Compound  Symmetry  System  Method  Result
TiWO$_5$  Pmn2$_1$  (001) in-plane biaxial strain of +1.6%  GGA-PBE  maximum first-shell bond length around oxygen 2.028 angstrom; out-of-plane strain ε$_⊥$ for the (001) orientation -1.253 %
MgCoGeO4  Imma  +0.5% biaxial strain in the (010) plane  GGA-PBEsol  maximum first-shell bond length around oxygen 2.090 angstrom; out-of-plane strain ε$_⊥$ for the (010) orientation -0.447 %
TaNbO$_5$  P2/m  (100) in-plane biaxial strain of -0.5%  r²SCAN  maximum first-shell bond length around oxygen 2.102 angstrom; out-of-plane strain ε$_⊥$ for the (100) orientation 0.360 %
HfZrO4  Pc  -0.5% biaxial strain in the (001) plane  r²SCAN  maximum first-shell bond length around oxygen 2.263 angstrom; out-of-plane strain ε$_⊥$ for the (001) orientation 0.315 %